a free-standing (111) film of 4 cation layers cut from polar orthorhombic (Pca21) HfO2, polar axis c, with 1 × (F⁻ added on the positive face and O replaced by F on the negative face) per 45 Å² cell by PBEsol on r²SCAN+rVV10 geometries (remark: not checked against measurements) → surface energy (mean of both faces, relative to the crystal and free HF and H2O at 0 K) 0.85 J/m², energy with respect to the bulk monoclinic (P21/c) phase and isolated HF and H₂O molecules at 0 K 356.6 meV per cation, total energy of the corresponding bulk phase relative to the bulk m-phase (P21/c) 60.0 meV per cation, ΔE per added surface charge pair vs. the bare slab (HF consumed, H₂O released, ΔE < 0 is favorable) -3.025 eV, vacuum level offset ΔE_vac (positive polar face minus negative polar face) 0.53 eV
a free-standing (001) film of 6 cation layers cut from tetragonal (P42/nmc) ZrO2, indexed on a 3.6 × 3.6 × 5.2 Å cell, with 2 HF taken up on each face per 26 Å² cell by one-shot HSE06 on r²SCAN+rVV10 orbitals and geometries (remark: not checked against measurements; it may have no barrier to the lower form; only metastable) → surface energy (mean of both faces, relative to the crystal and free HF at 0 K) -0.46 J/m², energy measured from the monoclinic (P21/c) bulk and a reservoir of free HF at 0 K -25.8 meV per cation, total-energy change on adsorption per HF added to the pristine slab (negative if stabilizing) -1.391 eV